{"compound": "aluminum chloride oxide", "space_group": "Pca2_1, orthorhombic", "method": "an independent-particle absorption spectrum (r2SCAN+rVV10, shifted to G0W0's gap)", "calculated absorption onset offset E_onset − Eg [eV]": 0.14}
{"compound": "antifluorite dilithium sulfide", "space_group": "Fm-3m, cubic", "system": "gap: HSE06, wavelength: 589, thickness: 500", "method": "an independent-particle absorption spectrum (r2SCAN, shifted to HSE06's gap)", "calculated absorption onset offset E_onset − Eg [eV]": 1.02, "polarization anisotropy of the absorption onset [eV]": 0.00, "absorption coefficient at 589 nm [per μm]": 0.00, "theoretical maximum solar cell efficiency for a film 500 nm thick [%]": 0.0, "RI at 589 nm": 1.99, "birefringence value (Δn) at λ = 589 nm": 0.000}
{"compound": "KScTe2", "space_group": "R-3m, rhombohedral", "system": "gap: own, wavelength: 589, thickness: 500", "method": "r2SCAN+rVV10", "calculated absorption onset offset E_onset − Eg [eV]": 0.53, "calculated EP at the smallest direct gap [eV]": 1.94, "polarization anisotropy of the absorption onset [eV]": 0.50, "absorption coefficient at 589 nm [per μm]": 15.78, "theoretical maximum solar cell efficiency for a film 500 nm thick [%]": 17.8, "RI at 589 nm": 3.44}
{"compound": "Na3Li2Ge2S5", "space_group": "P-1, triclinic", "system": "gap: HSE06, wavelength: 589, thickness: 500", "method": "an independent-particle absorption spectrum (r2SCAN, shifted to HSE06's gap)", "calculated absorption onset offset E_onset − Eg [eV]": 0.02, "RI at 589 nm": 2.28, "birefringence value (Δn) at λ = 589 nm": 0.109}
{"compound": "CaY2GeCl4", "space_group": "P-3m1, trigonal", "system": "gap: G0W0, wavelength: 1064, thickness: 500", "method": "an independent-particle absorption spectrum (r2SCAN, shifted to G0W0's gap)", "calculated absorption onset offset E_onset − Eg [eV]": 0.46, "polarization anisotropy of the absorption onset [eV]": 0.71, "absorption coefficient at 1064 nm [per μm]": 0.00, "theoretical maximum solar cell efficiency for a film 500 nm thick [%]": 19.3, "RI at 1064 nm": 3.03, "birefringence value (Δn) at λ = 1064 nm": 1.074}
{"compound": "Cs3H(SH)2", "space_group": "C2/m", "system": "gap: HSE06, wavelength: 589, thickness: 500", "method": "an independent-particle absorption spectrum (r2SCAN+rVV10, shifted to HSE06's gap)", "calculated absorption onset offset E_onset − Eg [eV]": 0.19, "RI at 589 nm": 1.88, "birefringence value (Δn) at λ = 589 nm": 0.114}
{"compound": "Ba2SbO4", "space_group": "C2/m, monoclinic", "system": "gap: HSE06, wavelength: 589, thickness: 500", "method": "an independent-particle absorption spectrum (r2SCAN, shifted to HSE06's gap)", "calculated absorption onset offset E_onset − Eg [eV]": 0.74, "RI at 589 nm": 2.44, "birefringence value (Δn) at λ = 589 nm": 0.403}
{"compound": "Na2PdSe2", "space_group": "Cmc2_1, orthorhombic", "system": "gap: own, wavelength: 589, thickness: 500", "method": "r²SCAN", "calculated absorption onset offset E_onset − Eg [eV]": 0.51, "calculated EP at the smallest direct gap [eV]": 0.21, "polarization anisotropy of the absorption onset [eV]": 0.10, "absorption coefficient at 589 nm [per μm]": 28.85, "theoretical maximum solar cell efficiency for a film 500 nm thick [%]": 17.8, "RI at 589 nm": 3.63}